Calculated properties

## Cu6PbWS8 (space group No. 216), on the lattice of Cu6PbWSe8
CAM-B3LYP results
calculated electronic band gap: 2.74 eV

## SrAg2GeS2Se2 (space group P21212)
DFT-LDA results
calculated electronic band gap: 0.26 eV

## Sn4H8N2S2 (space group C2/c)
evGW0@PBEsol results
calculated electronic band gap: 2.67 eV

## CrPt2 (space group No. 71)
PBEsol+DMFT results
remark: not the ground state
calculated electronic band gap: 0.00 eV

## GaAlSb2 (space group No. 156)
TM results
calculated electronic band gap: 0.43 eV

## PtTe5 (space group No. 65)
HSE03 results
calculated electronic band gap: 0.00 eV

## FeOCl (space group No. 13)
rVV10 results
remark: doubtful: the gap is so narrow that the bands may be crossed or inverted
calculated electronic band gap: 0.14 eV
measured: FeOCl (Pmmn): band gap 1.9 eV

## MgCdSe2 (space group No. 115)
r2SCAN meta-GGA results
calculated electronic band gap: 1.93 eV